Calculated properties

With rev-vdW-DF2, we obtain for the surface reaction CCHCHCCHC_ads → CCHCHC_ads + CHC_ads on Ru(0001) with an O precoverage of 9.8 × 10¹⁴ atoms/cm² (supercell area of 1.02 nm²) (remark: not checked against measurements) a reaction energy (each species adsorbed separately) of 0.42 eV. With optB88-vdW//r2SCAN+rVV10, we obtain for the reaction HfCl4 → HfCl3* + Cl* at a full inhibitor layer of trimethoxy(phenyl)silane (bound by SiPh(OMe)3 + H* → SiC8H11O2* + CH4O; 2.5 per nm²) on OH-terminated amorphous HfO<sub>2</sub> (6.7 OH nm⁻²) (surface cell area 1.19 nm²) (remark: not checked against measurements; one patch of a glass that a learned potential made) a reaction energy (from the separated reactants to the adsorbed products) of 0.50 eV. Calculations on the surface reaction CHCCCHCHC_ads → CCHCHC_ads + CHC_ads over Ir(211) with RPBE//rev-vdW-DF2 (remark: not checked against measurements) yield a reaction energy (each species adsorbed separately) of -0.37 eV. With RPBE//r2SCAN+rVV10, we obtain for the etch step *ReCl3 + *Cl → ReCl4(g) (the Re is an adatom, and takes Cl from the terrace) on Re(0001) bearing 1.0 terrace Cl per nm² (1.05 nm² supercell) (remark: not checked against measurements) a reaction energy (to the adsorbed products, before desorption) of 0.68 eV. With r2SCAN+rVV10//rev-vdW-DF2, we obtain for the elementary step CH<sub>3</sub>C(CH<sub>2</sub>)(CH<sub>3</sub>)N* + * → CH<sub>3</sub>C(CH<sub>3</sub>)N* + CH<sub>2</sub>* on Al-terminated Al<sub>3</sub>Ta(110) (remark: not checked against measurements) a reaction energy (each species adsorbed separately) of 0.09 eV. Calculations on the reaction Si-Si + HCl → Si-Cl + H-Si of one molecule with one Si-Si bond in Si<sub>40</sub>C<sub>44</sub>H<sub>60</sub> model of a-SiC:H at 42 at% H (single reaction site chosen for low E<sub>TS</sub>, 2.4 Å bond, first shell of attacked Si: 3 C and 1 Si, of leaving Si: 3 C and 1 Si, θ at the leaving atom = 96°, 101° and 118° relative to the bond) with PBE0-D3(BJ) on r2SCAN+rVV10 geometries (remark: the same calculation in r2SCAN+rVV10 missed its lab check on reaction energies; the glass is a bond-switching model; other bonds change too) yield a reaction energy (from the free gas and the empty glass, negative if favourable) of -0.26 eV. With r2SCAN+rVV10//rev-vdW-DF2, we obtain for SiH* dissociation into H* and Si* on Br-covered Mo(110) (6.2 Br atoms nm⁻²) (supercell area of 1.12 nm²) (remark: not checked against measurements) a reaction energy (each species adsorbed separately) of -0.12 eV. With rev-vdW-DF2, we obtain for the elementary step MoONCl<sub>2</sub>* + H* → MoONCl* + HCl* on β-Mo<sub>2</sub>N(001) with mixed Mo/N termination (remark: this method puts whole depositions too far uphill) a reaction energy (each species adsorbed separately) of 2.00 eV. Calculations on the reaction O-H* + HfCl4 → O-HfCl3* + HCl at a full inhibitor layer of bis(dimethylamino)dimethylsilane (bound by SiMe2(NMe2)2 + H* → SiC4H12N* + C2H7N; 2.0 per nm²), less one molecule per cell, on OH-terminated amorphous TiO<sub>2</sub> (4.1 OH nm⁻²) (surface cell area 1.46 nm²) with HSE06-D3(BJ)//r2SCAN+rVV10 (remark: not checked against measurements; one patch of a glass that a learned potential made) yield a reaction energy (from the separated reactants to the separated products) of -1.08 eV. With optB88-vdW//rev-vdW-DF2, we obtain for the dissociation step *O<sub>2</sub> → 2 *O on the (100) facet of TiN terminated by both N and Ti (remark: not checked against measurements) a reaction energy (each species adsorbed separately) of -3.22 eV. Calculations on the reaction Al(CH3)3* + RuCl2(CO)3* → Al(CH3)3Cl* + RuCl(CO)3* on Al-terminated RuAl(100) with r2SCAN+rVV10//rev-vdW-DF2 (remark: this method puts whole depositions too far uphill; an adsorbate has partly split) yield a reaction energy (each species adsorbed separately) of -0.68 eV. With ωB97M-V//r2SCAN+rVV10 with a CCSD(T) cluster correction, we obtain for the reaction Si-H* + SiH3Cl → Si-SiH3* + HCl on Si(100)-2×1:H, with a single H on every dimer atom (surface cell area 1.18 nm²) (remark: not checked against measurements) a reaction energy (from the separated reactants to the adsorbed products) of 0.46 eV, a reaction energy (from the separated reactants to the separated products) of 0.59 eV and a desorption energy of the gaseous product of 0.13 eV. With optB88-vdW//rev-vdW-DF2, we obtain for the elementary step CH<sub>2</sub>NH* → CH<sub>2</sub>N* + H* at the Al/Sc-terminated (111) surface of Al<sub>3</sub>Sc (remark: not checked against measurements) a reaction energy (each species adsorbed separately) of 0.00 eV. With rev-vdW-DF2//r2SCAN+rVV10, we obtain for the reaction Ru(C6H6)(chd) → C12H13Ru* + H* (by C-H scission; Ru(C6H6)(chd) = (benzene)(1,3-cyclohexadiene)ruthenium) on a-WO<sub>3</sub> surface (4.1 OH nm⁻²) representing the native oxide of tungsten (surface cell area 1.46 nm²) (remark: not checked against measurements; one patch of a glass that a learned potential made) a reaction energy (from the separated reactants to the adsorbed products) of 0.12 eV. With RPBE//r2SCAN+rVV10, we obtain for the reaction N2(g) → N2* (addition to dangling bonds; one N atom bonds to each site) at an atom of a step's edge and the lower terrace's nearest (bare Si and bare C) on otherwise H-covered 4H-SiC(000-1) with bilayer steps (2.62 nm² cell) (remark: not checked against measurements) a reaction energy (from the separated reactants to the product) of -0.11 eV. With rev-vdW-DF2, we obtain for CHC* → CH* + C* on Cu(111) (remark: not checked against measurements) a reaction energy (each species adsorbed separately) of 2.44 eV. With rev-vdW-DF2, we obtain for the elementary step CH<sub>3</sub>N* → CH<sub>3</sub>* + N* at the Al/Ir-terminated (110) surface of IrAl (remark: not checked against measurements) a reaction energy (each species adsorbed separately) of 0.64 eV. Calculations on the reaction TaH2(Cp)* → TaH2* + (Cp)* on Si-terminated TaSi2(10-12) with RPBE//rev-vdW-DF2 (remark: this method puts whole depositions too far uphill; the surface itself rearranges) yield a reaction energy (each species adsorbed separately) of 2.09 eV. With rev-vdW-DF2 on r2SCAN+rVV10 geometries, we obtain for the reaction Al-N + HF → Al-F + H-N of one molecule with one Al-N bond in amorphous AlN (at one 1.86 Å bond picked for a low product, with the attacked Al bonded to 4 N, and the leaving N to 4 Al at angles of 94°, 101° and 139° to the bond) (remark: the same calculation in r2SCAN+rVV10 missed its lab check on reaction energies; a learned potential made the glass; other bonds change too; the search is unsure in glasses with a metal; the molecule falls apart with no barrier; the attacked bond doesn't fully break) a reaction energy (from the free gas and the empty glass, negative if favourable) of -2.23 eV. With r2SCAN on r2SCAN+rVV10 geometries, we obtain for the reaction P-O + NH3 → P-NH2 + H-O of one molecule with one P-O bond in amorphous phosphosilicate with a 1:8 phosphorus-to-silicon atom ratio (represented by Si<sub>32</sub>P<sub>4</sub>O<sub>74</sub>) (single site chosen for a low-energy product: bond length 1.58 Å, P under attack bound to 4 O, departing O bound to 1 P and 1 Si with a bond angle of 147°) (remark: the same calculation in r2SCAN+rVV10 missed its lab check on reaction energies; the glass is a bond-switching model) a reaction energy (from the free gas and the empty glass, negative if favourable) of -0.31 eV. Calculations on the reaction Hf(N(CH3)2)N* → HfN* + N(CH3)2* on Hf/N-terminated HfN(100) with optB88-vdW//rev-vdW-DF2 (remark: this method puts whole depositions too far uphill; the program warned about an electronic state) yield a reaction energy (each species adsorbed separately) of 0.58 eV. Calculations on the reaction Si-N + HCl → Si-Cl + H-N of one molecule with one Si-N bond in amorphous-phase Si<sub>3</sub>N<sub>4</sub> (mean value for 3 representative bonds) with rev-vdW-DF2 on r2SCAN+rVV10 geometries (remark: the same calculation in r2SCAN+rVV10 missed its lab check on reaction energies; a learned potential made the glass; many such bonds gave no path; at some sites the attacked bond doesn't fully break) yield a reaction energy (from the free gas and the empty glass, negative if favourable) of 2.17 eV. With RPBE//r2SCAN+rVV10, we obtain for the reaction O-H* + GaMe3 → O-GaMe2* + CH4 (first ligand exchange) on hydroxylated monoclinic ZrO2(-111), with 2.3 terminal OH, 2.3 bridging OH and 2.3 H2O per nm² (1.33 nm² supercell) (remark: not checked against measurements) a reaction energy (from the separated reactants to the separated products) of -1.32 eV, a reaction energy (from the separated reactants to the adsorbed products, before desorption) of -1.17 eV and a desorption energy of the gaseous product of -0.14 eV. With rev-vdW-DF2, we obtain for the elementary step CH<sub>2</sub>NH<sub>2</sub>* + * → CH<sub>2</sub>* + NH<sub>2</sub>* on Si-terminated CoSi<sub>2</sub>(111) (remark: not checked against measurements) a reaction energy (each species adsorbed separately) of -0.86 eV.